Benchmark for CaCoO3 (Pm-3m)

Lattice constant a: expt.: 3.734 Å (cubic perovskite) | calculated: DFT (PBEsol) 3.704 Å